MACE-MPA-0 (machine-learned potential) predicts that GeSc4Se2Te (#10) has a G_VRH of 44.21 GPa, a Hill Young's modulus E_H of 107.8 GPa, a VRH Poisson's ratio of 0.219, a longitudinal sound velocity v_l (polycrystalline) of 4.923 km/s, a transverse elastic wave velocity in the polycrystal of 2.951 km/s and an elastic Debye temperature θ_D of 346.9 K.